{"compound": "MoCrTa4Ti4", "space_group": "#2", "system": "-3.6% (001) biaxial strain, out-of-plane dimension fixed", "method": "PBEsol", "remark": "without LO-TO splitting", "highest Γ-point phonon frequency [1/cm]": 273}
{"compound": "Cu3Au-type Mn3Ge", "system": "-1.2% uniaxial strain parallel to [001]", "method": "CHGNet 0.3.0 (machine-learned potential)", "remark": "without LO-TO splitting", "highest Γ-point phonon frequency [1/cm]": 158}
{"compound": "TbNaO2", "space_group": "#141", "system": "+1% (001) biaxial strain, out-of-plane dimension fixed", "method": "PBEsol", "remark": "without LO-TO splitting", "highest Γ-point phonon frequency [1/cm]": 393}
{"compound": "BaSr2Cd", "space_group": "I4/mmm", "system": "on the lattice of BaSr2Zn", "method": "PET-OMat-S (machine-learned potential)", "remark": "without LO-TO splitting", "highest Γ-point phonon frequency [1/cm]": 105}
{"compound": "PdTi2Sb3", "space_group": "#115", "method": "PBEsol", "remark": "without LO-TO splitting", "highest Γ-point phonon frequency [1/cm]": 230}
{"compound": "GaLa5", "space_group": "#65", "method": "PBEsol", "remark": "doubtful: it relaxed to a cell whose proportions differ from the given one's by over 8%; without LO-TO splitting", "highest Γ-point phonon frequency [1/cm]": 109}
{"compound": "ordered ZnS0.8Te0.2", "space_group": "#160", "system": "at a pressure of 4.5 GPa", "method": "HSE06", "remark": "without LO-TO splitting", "highest Γ-point phonon frequency [1/cm]": 362}
{"compound": "TiTaCN", "space_group": "#31", "method": "PBEsol", "remark": "without LO-TO splitting", "highest Γ-point phonon frequency [1/cm]": 749}